bond scission of adsorbed CH2CHCHCH2O that gives CH2CHCHCHO* and H* on ruthenium (0001); harmonic transition-state theory on RPBE//rev-vdW-DF2; log10(k_1/s⁻¹), forward step, T = 200 °C: 9.4; log10(k_1/s⁻¹), forward step, T = 300 °C: 10.0; log10(k_1/s⁻¹), forward step, T = 400 °C: 10.5; log10 of the backward rate constant in site⁻¹ s⁻¹ at 300 °C and unit coverages: 4.8
MoI* + H* → Mo* + HI* on Mo(321); harmonic transition-state theory on optB88-vdW//rev-vdW-DF2 (remark: the same calculation in rev-vdW-DF2 missed its lab check on barriers; no saddle, and the path may rise further); common logarithm of the rate constant of the forward reaction in s⁻¹ per site, at 200 °C and unit coverages: -13.6; common logarithm of the rate constant of the forward reaction in s⁻¹ per site, at 300 °C and unit coverages: -8.8; common logarithm of the rate constant of the forward reaction in s⁻¹ per site, at 400 °C and unit coverages: -5.4